When monoclinic SrBiO$_{3}$ is calculated with PBE, the computed band gap E$_{g}$ is 0.42 eV.